- polar o-HfO2 with 50% of the cations replaced by Zr, stress-free, one quasi-random Hf16Zr16O64 cell: DFT-HSE06 one third of the trace of the static dielectric tensor at fixed strain 22.7, long-axis (a) static dielectric constant, strain-clamped 19.7, static dielectric constant along b at fixed strain 24.6, static dielectric constant parallel to the polarization axis c at constant strain 23.7
- monoclinic Hf0.5Zr0.5O2, space group P21/c, doped with thulium (18.8% of cation sites) and containing 4.69% compensating oxygen vacancies, stress-free, one quasi-random Hf13Zr13Tm6O61 cell: r²SCAN+rVV10 one third of the trace of the static dielectric tensor at fixed strain 17.4, lowest principal low-frequency permittivity at constant strain, electronic plus ionic 15.5, median principal value of the static relative permittivity tensor, constant strain 17.9, highest principal static relative permittivity at constant strain 18.9
- 12.5 cat.% Ge-doped tetragonal ZrO2 (P42/nmc), dopants filling adjacent cation planes in turn normal to the polar-phase b axis, stress-free, Zr28Ge4O64 cell: DFT (LDA) (remark: the same calculation in r2SCAN+rVV10 missed its lab check) one third of the trace of the static dielectric tensor at fixed strain 28.7, lowest principal low-frequency permittivity at constant strain, electronic plus ionic 26.3, median principal value of the static relative permittivity tensor, constant strain 26.6, highest principal static relative permittivity at constant strain 33.1
- monoclinic (P21/c) ZrO2 with Lu on 12.5% of the cation sites and compensating vacancies on 3.12% of the O sites, stress-free, one quasi-random Zr28Lu4O62 cell: DFT-PBEsol one third of the trace of the static dielectric tensor at fixed strain 19.6, lowest principal low-frequency permittivity at constant strain, electronic plus ionic 16.7, median principal value of the static relative permittivity tensor, constant strain 20.7, highest principal static relative permittivity at constant strain 21.5
- vacancy-compensated Sc-doped Pca2₁ ZrO2, Sc on 6.25% of cation sites and vacancies on 1.56% of O sites, (001) film at +3% biaxial strain, one quasi-random Zr30Sc2O63 cell: DFT-r2SCAN (remark: not checked against measurements) one third of the trace of the static dielectric tensor at fixed strain 30.1, static relative permittivity εr along the film normal at constant strain 32.0, mean electronic dielectric constant 4.94, long-axis (a) static dielectric constant, strain-clamped 22.3, static dielectric constant along b at fixed strain 35.9, static dielectric constant parallel to the polarization axis c at constant strain 32.0
- rutile TiO2 with 1 Ga for Ti and 1 interstitial H in 8 formula units, lowest arrangement found, stress-free, space group P1, the ideal rutile cell's axes a ≤ b, single domain at 0 K and fixed strain: DFT (LDA) (remark: the same calculation in r2SCAN+rVV10 missed its lab check; undoped rutile TiO2 comes out much too soft) ⟨εs⟩ 114, εs along a 95.7, static dielectric tensor component εbb 116, static dielectric constant along c 130
- polar orthorhombic (Pca21) ZrO2 with Sr on 6.25% of the cation sites and compensating vacancies on 3.12% of the O sites, (111) film at 0% biaxial strain, one quasi-random Zr30Sr2O62 cell: r²SCAN+rVV10 (remark: not checked against measurements) one third of the trace of the static dielectric tensor at fixed strain 25.5, static relative permittivity εr along the film normal at constant strain 26.7, mean electronic dielectric constant 4.92, long-axis (a) static dielectric constant, strain-clamped 22.2, static dielectric constant along b at fixed strain 25.6, static dielectric constant parallel to the polarization axis c at constant strain 28.8
- monoclinic P21/c phase of HfO2 with 12.5% of its cations replaced by cerium atoms grouped on neighbouring sites, stress-free, Hf28Ce4O64 cell: DFT-r2SCAN one third of the trace of the static dielectric tensor at fixed strain 19.9, lowest principal low-frequency permittivity at constant strain, electronic plus ionic 16.9, median principal value of the static relative permittivity tensor, constant strain 20.2, highest principal static relative permittivity at constant strain 22.7
- monoclinic Hf0.5Zr0.5O2, space group P21/c, doped with magnesium (9.38% of cation sites) and containing 4.69% compensating oxygen vacancies, stress-free, one quasi-random Zr15Hf14Mg3O61 cell: DFT-r2SCAN one third of the trace of the static dielectric tensor at fixed strain 17.7, lowest principal low-frequency permittivity at constant strain, electronic plus ionic 15.5, median principal value of the static relative permittivity tensor, constant strain 18.6, highest principal static relative permittivity at constant strain 19.1
- t-ZrO2:Ga (P42/nmc) with 12.5% Ga on the cation sublattice and 3.12% charge-compensating V_O on the O sublattice, clamped to the polar phase's (111) plane at +2% biaxial strain, in its own lowest orientation, one quasi-random Zr28Ga4O62 cell: DFT (LDA) (remark: the same calculation in r2SCAN+rVV10 missed its lab check; the tetragonal cell is distorted, and is tetragonal only on average) one third of the trace of the static dielectric tensor at fixed strain 29.1, out-of-plane static permittivity at fixed strain, fourfold axis about 55° from the film normal 28.6, lowest principal low-frequency permittivity at constant strain, electronic plus ionic 22.4, median principal value of the static relative permittivity tensor, constant strain 31.9, highest principal static relative permittivity at constant strain 33.0
- monoclinic (P21/c) ZrO2 with Gd on 6.25% of the cation sites and compensating vacancies on 1.56% of the O sites, clamped to the polar phase's (111) plane at +1% biaxial strain, in its own lowest orientation, one quasi-random Zr30Gd2O63 cell: DFT (LDA) (remark: not checked against measurements) one third of the trace of the static dielectric tensor at fixed strain 20.6, out-of-plane static permittivity at fixed strain, long axis about 55° and twofold axis about 55° from the film normal, with the normal inside the obtuse monoclinic angle 21.3, mean electronic dielectric constant 5.41, lowest principal low-frequency permittivity at constant strain, electronic plus ionic 18.6, median principal value of the static relative permittivity tensor, constant strain 21.0, highest principal static relative permittivity at constant strain 22.2
- anatase TiO2 with 4 Te for Ti in 8 formula units, one quasi-random cell, stress-free, space group P1, the ideal anatase cell's axes a ≤ b, single domain at 0 K and fixed strain: DFT (LDA) (remark: the same calculation in r2SCAN+rVV10 missed its lab check; the anatase cell is partly reconstructed; functionals give different forms of the anatase cell; the cell is polar, so this may be a frozen ferroelectric's response) ⟨εs⟩ 35.6, εs along a 29.1, static dielectric tensor component εbb 41.1, static dielectric constant along c 36.7
- HfO2 in the polar orthorhombic Pca2_1 structure with Al replacing 3.12% and Gd replacing 3.12% of the cations, charge-balanced by vacancies on 1.56% of the O sites, stress-free, one quasi-random Hf30AlGdO63 cell: DFT (LDA) one third of the trace of the static dielectric tensor at fixed strain 21.3, long-axis (a) static dielectric constant, strain-clamped 18.6, static dielectric constant along b at fixed strain 23.2, static dielectric constant parallel to the polarization axis c at constant strain 22.0
- vacancy-compensated Gd-doped Pca2₁ HfO2, Gd on 6.25% of cation sites and vacancies on 1.56% of O sites, (001) film at 0% biaxial strain, one quasi-random Hf30Gd2O63 cell: DFT (LDA) (remark: not checked against measurements) one third of the trace of the static dielectric tensor at fixed strain 21.4, static relative permittivity εr along the film normal at constant strain 22.0, mean electronic dielectric constant 5.11, long-axis (a) static dielectric constant, strain-clamped 19.0, static dielectric constant along b at fixed strain 23.1, static dielectric constant parallel to the polarization axis c at constant strain 22.0
- tetragonal (P42/nmc) Hf0.5Zr0.5O2 with Zn on 3.12% of the cation sites and compensating vacancies on 1.56% of the O sites, clamped to the polar phase's (111) plane at 0% biaxial strain, in its own lowest orientation, one quasi-random Zr16Hf15ZnO63 cell: r²SCAN+rVV10 (remark: this method missed its lab check) one third of the trace of the static dielectric tensor at fixed strain 54.3, out-of-plane static permittivity at fixed strain, fourfold axis about 55° from the film normal 63.0, lowest principal low-frequency permittivity at constant strain, electronic plus ionic 19.2, median principal value of the static relative permittivity tensor, constant strain 62.1, highest principal static relative permittivity at constant strain 81.6
- t-Hf0.5Zr0.5O2:Sr (P42/nmc) with 3.12% Sr on the cation sublattice and 1.56% charge-compensating V_O on the O sublattice, clamped to the polar phase's (001) plane at -1% biaxial strain, in its own lowest orientation, one quasi-random Zr16Hf15SrO63 cell: DFT-r2SCAN (remark: the same calculation in r2SCAN+rVV10 missed its lab check; the tetragonal cell is distorted, and is tetragonal only on average; linear only in small fields) one third of the trace of the static dielectric tensor at fixed strain 43.3, ε⊥ at constant strain (4-fold axis in-plane) 66.6, lowest principal low-frequency permittivity at constant strain, electronic plus ionic 20.7, median principal value of the static relative permittivity tensor, constant strain 41.6, highest principal static relative permittivity at constant strain 67.7
- HfO2 (polar orthorhombic, No. 29) doped with Y and Nb on 12.5% and 12.5% of the cation sites respectively, stress-free, one quasi-random Hf24Y4Nb4O64 cell: DFT (LDA) one third of the trace of the static dielectric tensor at fixed strain 23.4, long-axis (a) static dielectric constant, strain-clamped 20.9, static dielectric constant along b at fixed strain 25.9, static dielectric constant parallel to the polarization axis c at constant strain 23.3
- rutile-type TiO2, (101) film clamped to the lattice of IrO2, space group P21/c, the ideal rutile cell's axes, single domain at 0 K and fixed strain: r²SCAN+rVV10 with PBEsol's Born charges and ε∞ (remark: this method missed its lab check; functionals disagree over twofold along one direction; undoped rutile TiO2 comes out much too soft) ⟨εs⟩ 249, zero-frequency dielectric constant for E ⊥ film plane 331, εs along a 260, static dielectric tensor component εbb 166, static dielectric constant along c 321
- t-HfO2:Co (P42/nmc) with 3.12% Co on the cation sublattice and 1.56% charge-compensating V_O on the O sublattice, stress-free, one quasi-random Hf31CoO63 cell: DFT-PBEsol (remark: the same calculation in r2SCAN+rVV10 missed its lab check; the tetragonal cell is distorted, and is tetragonal only on average; the cell is held, and may deform if free; linear only in small fields; functionals disagree widely) one third of the trace of the static dielectric tensor at fixed strain 107.7, lowest principal low-frequency permittivity at constant strain, electronic plus ionic 20.2, median principal value of the static relative permittivity tensor, constant strain 93.7, highest principal static relative permittivity at constant strain 209.1
- anatase TiO2 with 1 Ba for Ti and 1 O vacancy in 12 formula units, lowest arrangement found, stress-free, space group P1, the ideal anatase cell's axes a ≤ b, single domain at 0 K and fixed strain: DFT (LDA) (remark: the same calculation in r2SCAN+rVV10 missed its lab check; the anatase cell is partly reconstructed; the cell is polar, so this may be a frozen ferroelectric's response) ⟨εs⟩ 35.5, εs along a 39.1, static dielectric tensor component εbb 41.1, static dielectric constant along c 26.4
- monoclinic ZrO2, space group P21/c, doped with yttrium (6.25% of cation sites) and containing 1.56% compensating oxygen vacancies, clamped to the polar phase's (001) plane at -3% biaxial strain, in its own lowest orientation, one quasi-random Zr30Y2O63 cell: DFT (LDA) (remark: not checked against measurements; the monoclinic phase is strongly distorted) one third of the trace of the static dielectric tensor at fixed strain 18.3, static εzz at fixed strain, z along the film normal, the long axis along z and the twofold axis normal to z 16.2, mean electronic dielectric constant 5.21, lowest principal low-frequency permittivity at constant strain, electronic plus ionic 16.1, median principal value of the static relative permittivity tensor, constant strain 18.6, highest principal static relative permittivity at constant strain 20.0
- anatase TiO2:Sc,V (1 Sc and 1 V at Ti sites, 16-formula-unit cell), lowest arrangement found, stress-free, space group P1, the ideal anatase cell's axes a ≤ b, single domain at 0 K and fixed strain: DFT-PBEsol (remark: the same calculation in r2SCAN+rVV10 missed its lab check; the cell is polar, so this may be a frozen ferroelectric's response) ⟨εs⟩ 52.2, εs along a 68.4, static dielectric tensor component εbb 57.4, static dielectric constant along c 30.8
- monoclinic (P21/c) ZrO2 with La on 12.5% of cation sites and F on 6.25% of anion sites, stress-free, one quasi-random Zr28La4O60F4 cell: DFT (LDA) one third of the trace of the static dielectric tensor at fixed strain 20.2, lowest principal low-frequency permittivity at constant strain, electronic plus ionic 18.2, median principal value of the static relative permittivity tensor, constant strain 19.9, highest principal static relative permittivity at constant strain 22.4
- rutile TiO2 with 1 Al_Ti and 1 Li_i per 8-f.u. cell, lowest arrangement found, stress-free, space group P1, the ideal rutile cell's axes a ≤ b, single domain at 0 K and fixed strain: DFT (LDA) (remark: the same calculation in r2SCAN+rVV10 missed its lab check; the cell is polar, so this may be a frozen ferroelectric's response; undoped rutile TiO2 comes out much too soft) ⟨εs⟩ 85.1, εs along a 64.1, static dielectric tensor component εbb 84.5, static dielectric constant along c 107